Computed values

We ran r2SCAN+rVV10//rev-vdW-DF2 on Rh(acac)3* + O* → Rh(CH3C(O)CHC(CH2)O)(acac)2* + OH* on Rh(100) (acac: acetylacetonate) (remark: the same calculation in rev-vdW-DF2 missed its lab check) and found that its E_act vs. separately adsorbed reactants is 0.94 eV.
We ran LAK on r2SCAN geometries on an O atom (bonded to 3 Ga and 1 Zn; 3.03 Å from the defect) at interstitial H (charge -1; as H on metal; nearest metals In at 1.8 Å, In at 3.0 Å, Ga at 3.1 Å, Ga at 3.2 Å and Ga at 3.2 Å) in amorphous In-Ga-Zn-O (In:Ga:Zn = 1:4:1) (remark: such values missed their lab check; a learned potential made the glass; usually not the lowest form at this charge; includes a lasting rearrangement of the glass) and found that its C_Q(¹⁷O) is -1.86 MHz.